Computed values

- orthorhombic BaTiO3: SevenNet-l3i5 (machine-learned potential) energy relative to the P4mm structure -3.19 meV/atom